Calculated properties

* WN (tungsten mononitride) (space group Pm3̄m), interstitial He diffusion, p(He) = 1 bar, dilute-solution approximation, compound formation neglected: RPBE + harmonic transition-state theory on rescaled r2SCAN geometries and vibrations (remark: not checked against measurements; one saddle of the network is mostly a move of host atoms, with an assumed prefactor; a lower path may have been missed) log₁₀ of the permeability Φ (atoms m⁻¹ s⁻¹) at 100 °C -72.8, log₁₀ of the permeability Φ (atoms m⁻¹ s⁻¹) at 400 °C -33.2, log₁₀ of the permeability Φ (atoms m⁻¹ s⁻¹) at 800 °C -14.8
* interstitially incorporated Nb in amorphous Ta₅₀N₃₂O₁₈, initially placed in the largest voids and relaxed, averaged over sites: r2SCAN (remark: this method missed its lab check; a learned potential made the glass; the glass settled further at some sites; single hops understate the barrier to diffusion) lowest hopping barrier (single jump) 0.93 eV, solution energy at the transition state of the lowest-barrier hop (bulk Nb reference) 1.36 eV
* amorphous In-Ga oxide (In:Ga = 1:2), O atom (of a hydroxyl; neighbours Ga at 1.93 Å (which has 5 O), In at 2.41 Å (7 O); H at 0.971 Å; 0.97 Å from the defect) at interstitial H (charge +1; as a hydroxyl; nearest metals Ga at 2.3 Å, In at 2.7 Å, Ga at 3.1 Å, In at 3.3 Å and Ga at 3.3 Å): r2SCAN (remark: such values missed their lab check; a learned potential made the glass; the sign means little, as η is near 1) ¹⁷O quadrupolar coupling constant C_Q -6.33 MHz, quadrupole asymmetry parameter η 0.96
* gas-phase reaction Ti(NHMe)(OMe)3 → Ti(OMe)3 + NHMe: a collision-limit estimate on PBE0-D3(BJ) (remark: not checked against measurements) log10 of an upper bound on the high-pressure rate constant in s⁻¹ at 200 °C -13.7, log10 of an upper bound on the high-pressure rate constant in s⁻¹ at 300 °C -7.9, log10 of an upper bound on the high-pressure rate constant in s⁻¹ at 400 °C -3.9
* B1 magnesium oxide, complex of Ga incorporated on the Mg sublattice and a Mg-site vacancy, lowest-energy structure taken separately for each charge: HSE06 (remark: not checked against measurements) (+/0) charge transition level above the VBM 0.41 eV, pressure coefficient of the (+1/0) charge transition level with respect to the valence band edge -6 meV/GPa, linear pressure coefficient of E_CBM − ε(+1/0) 71 meV/GPa
* Sb-doped InP (F-43m, 3.1×10²⁰ cm⁻³, 1.56% of P sites substituted), periodic doping, neutral charge state, lattice vectors held at pristine r2SCAN+rVV10 values, SOC off: r2SCAN (remark: not checked against measurements) impurity potential seen by electrons 0.88 eV from E_C at a crystal momentum transfer of 0.93 Å⁻¹ (rms matrix element × V_cell) 48 eV Å³
* BPSG oxide with atomic ratios B/Si = 3/14 and P/Si = 2/14 (simulation cell Si₂₈B₆P₄O₇₅), reaction P-O + HBr → P-Br + H-O of one molecule with one P-O bond, single P–O bond (1.58 Å) chosen for low TS and product energies, attacked P with 4 O neighbours, leaving O with 1 P and 1 Si neighbours at an angle of 137° to the bond: PBE0-D3(BJ) on r2SCAN+rVV10 geometries (remark: the glass is a bond-switching model; the highest of 2 saddles; a higher saddle may lie on the way) calculated transition-state band gap at Γ 7.14 eV
* m-hafnium oxide, Nb incorporated on the Hf sublattice, charge 0, spin 1/2, about C1 symmetry, nucleus: O with 1 Nb at 2.16 Å and 3 Hf at 2.16 to 2.26 Å, 2.16 Å from the atom with the most spin: DD-PBE0 on HSE06 geometries isotropic part of the ¹⁷O hyperfine tensor 1.49 MHz, A_dip(¹⁷O) (A∥ = A_iso + 2A_dip) -3.79 MHz, electric quadrupole interaction constant eQV_zz/h of O-17 -1.10 MHz, integrated spin magnetization in the atom's Voronoi volume 0.033 electrons
* ScF₃ (bulk) (space group Pm-3m), etch reaction ScF3(s) + 2 Hdmae(g) → ScF(dmae)2(g) + 2 HF(g) (dmae = 2-dimethylaminoethoxide): r2SCAN+rVV10 overall reaction energy per atom removed 3.14 eV
* one argon atom introduced into the amorphous WSi₂ structure, in one cell, at the highest saddle of the easiest endless path, with nearby atoms W 2.53, Si 2.72, Si 2.76, W 2.78 Å away: r2SCAN (remark: a learned potential made the glass) Bader effective charge of Ar -0.17 e, approximate partial atomic volume of argon 35.4 Å³, Δr_max over all host atoms (found for Si) 2.43 angstrom
* an O vacancy near the interface of amorphous SiO2 on monolayer MoS2, 6.1 Å into the amorphous SiO2 from interface 1, at a site bonded to 2 Si: r2SCAN+rVV10 (remark: one site in one model; one charge is only metastable; the same calculation in HSE06 missed its lab check) +1/0 transition energy above the valence-band top of single-layer MoS₂ -0.08 eV
* reaction WH2Cp2(g) + 26 O3(g) → W(s) + 10 CO2(g) + 26 O2(g) + 6 H2O(g): CCSD(T) with measured sublimation enthalpies heat of reaction at 298 K (ΔH) -98.95 eV
* amorphous In-Ga-Zn oxide (In:Ga:Zn = 3:2:1), H atom (neighbours Ga at 1.69 Å (which has 4 O), In at 1.91 Å (5 O); nearest O at 2.51 and 2.60 Å) at an O vacancy with one H 6.8 Å away (charge +1; as H on metal; the missing O was bonded to 2 In, 1 Ga and 1 Zn; the metals nearest to the vacant site are Zn at 1.9 Å, In at 1.9 Å, Ga at 2.3 Å, In at 2.5 Å and In at 3.4 Å): r2SCAN (remark: such values missed their lab check, which had only other elements; a learned potential made the glass; includes a lasting rearrangement of the glass) NQCC C_Q for ²H 0.068 MHz, quadrupole asymmetry parameter η 0.15
* wurtzite gallium nitride (space group P6₃mc), complex of Mn incorporated on the Ga sublattice and Sc incorporated on the Ga sublattice, charge -1, spin 5/2, about Cs symmetry, nucleus: Ga with 4 N at 1.90 to 1.97 Å, 3.18 Å from the atom with the most spin, mean of 2 alike: HSE06 ⁶⁹Ga quadrupole coupling constant -12.5 MHz, η 0.16, integrated spin magnetization in the atom's Voronoi volume 0.008 electrons, l = 0 projected spin population in the atom's PAW sphere 0.002 electrons, spin-up minus spin-down p occupation in the atom's PAW sphere 0.003 electrons, N_d↑ − N_d↓ in the atom's PAW sphere 0.002 electrons
* ordered Hf₀.₅Zr₀.₅O₂ (space group Pc), complex of Ti incorporated on the Hf sublattice and Y incorporated on the Zr sublattice, polar orthorhombic phase, Hf and Zr in alternate (001) planes, charge 0, spin 1/2, about C1 symmetry, nucleus: O with 1 Ti at 1.93 Å, 1 Zr at 2.29 Å and 1 Hf at 2.46 Å, 2.23 Å from the atom with the most spin: PBEsol on HSE06 geometries (remark: a lower, rearranged state exists) isotropic part of the ¹⁷O hyperfine tensor -32.1 MHz, A_dip(¹⁷O) (A∥ = A_iso + 2A_dip) -65.5 MHz, electric quadrupole interaction constant eQV_zz/h of O-17 -5.91 MHz, integrated spin magnetization in the atom's Voronoi volume 0.431 electrons
* Pca2₁ Hf₀.₅Zr₀.₅O₂:N (3.12% anion-site substitution, 1.56% of O sites vacant for charge compensation), coherently strained (111) film, 0% biaxial, disorder represented by one Hf₁₆Zr₁₆O₆₁N₂ quasirandom cell, single ferroelectric domain, 1-axis long, 3-axis parallel to the fluorite-referenced polarization: PBEsol (remark: not checked against measurements) e33 -1.12 C/m2, e31 -1.32 C/m2, e32 -1.40 C/m2, e15 -0.19 C/m2, e24 0.69 C/m2
* InGaZnO₄ (IGZO) (space group P2/m), complex of Al incorporated on the Zn sublattice and a Ga-site vacancy, cation-ordered structure, total magnetic moment 1 μB for q = +1 and 0 μB for q = 0: DD-r2SCAN (remark: one charge is never the lowest (negative U); such values missed their lab check) reorganisation energy λ for q = +1, starting at the q = 0 equilibrium geometry 1.50 eV, mean number of phonons emitted (Huang–Rhys factor) on relaxing in charge state +1 from the charge 0 geometry 45, effective phonon energy ħΩ in charge state +1, along the +1/0 configuration coordinate 30 meV, reorganisation energy λ for q = 0, starting at the q = +1 equilibrium geometry 1.61 eV, mean number of phonons emitted (Huang–Rhys factor) on relaxing in charge state 0 from the charge +1 geometry 48, effective phonon energy ħΩ in charge state 0, along the +1/0 configuration coordinate 30 meV
* α-alumina, Ni incorporated on the Al sublattice, charge -1, spin 1, about C3 symmetry, nucleus: Al with 6 O at 1.82 to 1.98 Å, 3.52 Å from the atom with the most spin, mean of 3 alike: HSE06 (remark: the isotropic part lacks core polarization) ²⁷Al Fermi contact coupling A_iso 1.25 MHz, ²⁷Al dipolar hyperfine coupling b (A_∥ = a_iso + 2b) 0.48 MHz
* an O vacancy near the interface of orthorhombic HfO2(100) on amorphous SiO2, 0.7 Å into the orthorhombic HfO2 from interface 1: r2SCAN (remark: one site in one model; the defect moves or rebonds away from this site; the same calculation in HSE06 missed its lab check) Fermi energy, from the orthorhombic HfO₂ VBM, at which charge states +2 and 0 are equally stable 4.46 eV
* gas-phase reaction HfMe(OMe)3 → Hf(OMe)3 + Me: PBE0-D3(BJ) (remark: not checked against measurements) ΔS of reaction at T = 298 K and p = 1 bar 166 J/(mol K)
* bcc-Mo(001)/O/bcc-Mo(001) with an interfacial O areal density of 45.3 nm⁻², listed in order from bottom to top, close-packed rows aligned in plane: r2SCAN (remark: an idealized interface; a lower electronic state may exist; a lower structure may exist) average net charge of the interlayer's oxygen atoms from Bader partitioning -1.12 e, shortest O–Mo interatomic distance 1.87 angstrom
* reactant complex of the gas-phase ligand exchange MoOF4 + Al(N(CH3)2)3 → MoO(N(CH3)2)F3 + Al(N(CH3)2)2F, 2S+1 = 1: ωB97M-V//ωB97X-D3(BJ) (remark: not checked against measurements) enthalpy relative to the separated reactants at 298 K -98.3 kJ mol⁻¹
* SrTiO₃(001) (tetragonal, SrO-terminated), starting from the bare surface, with 5.0 O per square nanometre exchanged for 2 Br apiece, surface unit cell of 1.21 nm²: r2SCAN+rVV10 (remark: a rebuilt layer, which a real surface needn't reach; from a provisional projection) mean Br-Ti ICOHP (added Br bonded to 3 Sr and 1 Ti, with at least one of those over 0.6 Å above it) -1.38 eV, mean Br-Ti bond order ICOBI (added Br bonded to 3 Sr and 1 Ti, with at least one of those over 0.6 Å above it) 0.22, mean Br-Sr ICOHP (added Br bonded to 3 Sr and 1 Ti, with at least one of those over 0.6 Å above it) -0.85 eV, mean Br-Sr bond order ICOBI (added Br bonded to 3 Sr and 1 Ti, with at least one of those over 0.6 Å above it) 0.12
* tetragonal P42/nmc ZrO₂ with La and Mo substituting 12.5% and 6.25% of the cations, respectively, zero stress, one Zr₂₆La₄Mo₂O₆₄ special quasirandom structure (SQS): r2SCAN+rVV10 (remark: this method missed its lab check; the tetragonal cell is distorted, and is tetragonal only on average) mean static k value at fixed strain 46.8, lowest principal clamped static permittivity ε^S 23.1, intermediate principal value of the clamped static dielectric tensor 45.5, largest principal static ε_r at constant strain 71.8
* reaction ZrCpCl3* → ZrCpCl2* + Cl* on Al-terminated D023-ZrAl3(110): optB88-vdW//rev-vdW-DF2 (remark: this method puts whole depositions too far uphill) energy change of the surface reaction, each species adsorbed on its own -0.47 eV
* ZrO₂ in the tetragonal P42/nmc structure with Ga replacing 12.5% of the cations, charge-balanced by vacancies on 3.12% of the O sites, film constrained in plane to the (111) net of the polar phase, biaxially strained by 0%, own lowest-energy orientation, alloy modeled by one Zr₂₈Ga₄O₆₂ SQS: r2SCAN+rVV10 (remark: this method missed its lab check; the polar phase is strongly distorted; the tetragonal cell is distorted, and is tetragonal only on average) film energy relative to the polar orthorhombic phase (Pca2_1) film -32.6 meV per formula unit
* Si0.5Ge0.5(100)-(2×1), with one Cl on each dimer atom, etch step (*Ge)(*Si)(*SiCl)GeCl + H(g) → (*Ge)(*Si)GeHCl + *SiCl• (H• breaking the Ge-Si dimer bond, from the Ge side), at a site with one Ge that starts bonded to Cl at 2.16, Si at 2.41, Si at 2.47 and Ge at 2.44 Å, whose 2.47 Å bond breaks, 1.22 nm² cell: HSE06-D3(BJ)//r2SCAN+rVV10 (remark: its k-points omit Γ, so the gap may be too wide; one random arrangement of the alloy) calculated initial thin-slab band gap including surface states 1.89 eV, slab HOMO energy vs. vacuum before the reaction step -6.56 eV, vacuum-referenced lowest unoccupied eigenvalue of the slab prior to the step -4.67 eV, calculated band gap of the thin slab with adsorbed products, including surface states 1.37 eV
* the reaction MoNI3* + H* → MoNI2* + HI* on Mo/N-terminated β-Mo2N(001): optB88-vdW//rev-vdW-DF2 (remark: the same calculation in rev-vdW-DF2 missed its lab check; the program warned about an electronic state; the barrier may be far too high, as the path may not begin at the reactant's lowest pose; the path's real top is probably higher; probably too high; only an estimate, as no saddle converged) energy barrier measured from the isolated adsorbed reactants 2.26 eV
* WSi₂ (tungsten disilicide) (space group I4/mmm), self-supporting film (orientation (110), thickness 1.14 nm), 5-atomic-layer slab, ordered Cl adsorption on the top side at 5.6 × 10¹⁴ atoms/cm², conduction along [11̄1̄] at 300 K, site-projected within atomic spheres: r2SCAN fraction of the ballistic conductance carried by the adsorbed Cl atoms 7.3 %, proportion of the total ballistic conductance G_bal on the W and Si atoms of plane 1 from the top 31.6 %, proportion of the total ballistic conductance G_bal on the W and Si atoms of plane 2 from the top 8.8 %, proportion of the total ballistic conductance G_bal on the W and Si atoms of plane 3 from the top 9.2 %, proportion of the total ballistic conductance G_bal on the W and Si atoms of plane 4 from the top 11.6 %, proportion of the total ballistic conductance G_bal on the W and Si atoms of plane 5 from the top 31.5 %
* Cu (copper) (space group Fm3̄m), (100) cleavage through a layer of substitutional Mn on Cu sites, 3.92 Mn atoms/nm² (1 per 4 primitive surface cells), charge-neutral supercell, cleaved between atomic layers 1.79 Å apart: PBEsol on rescaled r2SCAN geometries (remark: not checked against measurements) relaxed work of separation W_sep (both surfaces combined) 3.70 J/m²
* a Si vacancy with added 2 H near the interface of amorphous SiO2 on amorphous InGaZnO4, 1.8 Å into the amorphous SiO2 from interface 1: HISS (remark: one site in one model; includes a wider rearrangement of the stack; an unsure charge correction; not checked against measurements) total detachment energy of 2 H to free atoms at unchanged charge state -2 9.15 eV, binding energy of 2 H relative to free atoms (positive = bound), with the Fermi level at the conduction band minimum of amorphous InGaZnO₄ 7.87 eV
* TiSi₂ (titanium disilicide) (space group Cmcm), C interstitial, other low-energy C site, coordination shell 3 Si + 2 Ti, distance to nearest ideal Ti position 1.77 Å: r2SCAN minimum C-Si distance 1.88 angstrom, minimum C-Ti distance 2.00 angstrom